orthorhombic SnAlMoNb4Ti [Pmm2] by r2SCAN -> atomic volume 17.5 Å³ per atom
Fe2CoNi [Pmmm] by G0W0 from PBEsol -> excited-electron lifetime at 2 eV from one-shot GW on top of PBEsol 2.2 fs, hot-electron inelastic scattering length at 2 eV by G0W0 starting from PBEsol 1.5 nm, hot-electron inelastic scattering length at 5 eV by G0W0 starting from PBEsol 1.2 nm, hole lifetime at 2 eV (G0W0 on PBEsol) 3.2 fs, inelastic mean free path λh for holes at 2 eV from one-shot GW with a PBEsol starting point 0.5 nm, IMFP of majority-spin electrons relative to minority-spin electrons at 2 eV (single-shot GW, PBEsol orbitals) 19.1
Pt6HfO8 [Fm-3m] by r2SCAN -> formation energy -1.03 eV per atom
monoclinic Sr2O2F2 [C2/m] by r2SCAN -> magnetic moment per atom 0.00 μ_B/atom
monoclinic Nb2Ta2HfScO3N7 [Cm] by r2SCAN -> formation energy -1.97 eV per atom
monoclinic CrMg3Li6Ge2O12 [Pm] by r²SCAN+U -> ρ 3.24 g/cc, energy above the convex hull of competing phases 27 meV/atom
orthorhombic CF8S [Cmc21], element: S by the Bethe-Salpeter equation for an X-ray absorption spectrum (on r²SCAN's bands) -> Bethe–Salpeter S 1s photoabsorption cross section at the lowest-energy peak 0.68 Mb
Zn2OSe [I-42d] by r2SCAN -> lattice thermal conductivity κa at room temperature from r2SCAN BTE calculations 10.84 W/(m K), r2SCAN lattice thermal conductivity κL in the b direction at room temperature from the phonon Boltzmann equation 10.84 W/(m K), κph ∥ c (300 K, BTE, r2SCAN) 12.28 W/(m K), phonon MFP at 50% of cumulative κL at room temperature from the Boltzmann transport equation with r2SCAN 93.9 nm, mean κ_lat at room temperature with no phonon–isotope scattering (r2SCAN phonon BTE) 11.82 W/(m K), relative weight of four-phonon processes in the scattering of heat-conducting phonons at room temperature (r2SCAN Boltzmann transport) 9.7 %
orthorhombic Cs3AsTe4 [Pnma], (012) facet by r²SCAN+rVV10 -> surface formation energy 0.26 J m-2
ScS [P63/mmc] by r²SCAN+rVV10, from the optical spectrum -> plasma frequency of the Drude term 3.99 eV
tetragonal GaIn8Ag3 [P422] by r2SCAN -> compression modulus 56 GPa
orthorhombic Te2SO7 [Pmn21], scheme: MBD, parts: layers by HSE06+TS (on r²SCAN+D4's structures) -> HSE06 exfoliation energy E_exf with TS dispersion correction 40.3 meV Å⁻²
Bi12SnO20 [I23], (111) surface by r2SCAN -> surface formation energy 0.56 J m-2
rhombohedral PtPbSe3 [R-3] by r²SCAN+rVV10 -> ρ 8.22 g/cc, energy above the convex hull of competing phases 173 meV/atom, atomization energy per atom 3.83 eV per atom
triclinic Ba7SrCaSi12O15C6N20 [P1] by PBE0 -> ε_inf 2.98, frequency of the lowest Γ-point optical mode 12 1/cm, top of the phonon spectrum at Γ with the LO–TO correction applied 2337 1/cm
Hf3Mo [R-3m] by r2SCAN -> shear modulus G 36 GPa, modulus of elasticity in tension 99 GPa
orthorhombic Ti3N2 [Pnma] by r2SCAN -> shear modulus G 121 GPa, modulus of elasticity in tension 305 GPa
trigonal MgCaTe2 [P-3m1], (10-11) facet by r²SCAN+rVV10 -> surface formation energy 0.60 J m-2
monoclinic ZrScLaBaO6 [C2/m] by LDA -> magnetic moment per atom 0.00 μ_B/atom
orthorhombic Cu4Pd4Ba5 [Immm] by r2SCAN -> electrical resistivity due to phonon scattering at room temperature in the direction of highest conductivity (r²SCAN plus any spin-orbit coupling correction) 19.12 μΩ·cm
tetragonal Bi4Rb4O11F [I4/mmm] by G0W0 from r²SCAN -> G0W0 band narrowing at the Fermi level (r2SCAN starting point) -26 %, G0W0 occupied bandwidth (r2SCAN starting point) 12.30 eV, quasiparticle renormalization factor Z at EF from G₀W₀ on top of r²SCAN 0.62
Mg2SnTa2O9 [Cc] by HSE06 -> magnetic moment per atom 0.00 μ_B/atom
orthorhombic Sc2SeS2 [Immm] by G0W0 from r²SCAN (with r²SCAN's spin-orbit coupling added) -> computed G0W0+SOC direct band gap 2.96 eV, smallest vertical gap minus band gap by single-shot GW including spin-orbit effects 0.48 eV
hexagonal Mg3TeSe2 [P63/mmc], wavelength: 355, thickness: 2000, diameter: 80, bias: 5, gap: HSE06, bands: semilocal by HSE06, with r²SCAN's spin-orbit correction -> computed photodiode band gap 1.30 eV
tetragonal BeCd4S5 [I-4] by r2SCAN -> shear modulus G 23 GPa, modulus of elasticity in tension 62 GPa
tetragonal Al3AuSr [I4mm] by r2SCAN -> formation energy -0.54 eV per atom
trigonal SnIn2Te2Se2 [P-3m1] by r²SCAN+rVV10 -> formation energy -0.45 eV per atom
HfSi2O6 [C2/c] by G0W0 with spin-orbit coupling -> computed energy gap 8.96 eV
monoclinic VCu2CsTe4 [C2] by r²SCAN+rVV10 -> magnetic moment per atom 0.00 μ_B/atom
hexagonal ordered WSe0.5S1.5 [P63/mmc] by r²SCAN+D4 -> maximum over directions of the lattice thermal conductivity (LTC) at room temperature using r²SCAN with a dispersion correction 75.6 W/(m K)
orthorhombic Ga6Rh [Ccce], (100) facet by r2SCAN -> WF 4.53 eV
trigonal Be3AuPd2 [P-3m1] by r2SCAN -> shear modulus G 49 GPa, modulus of elasticity in tension 135 GPa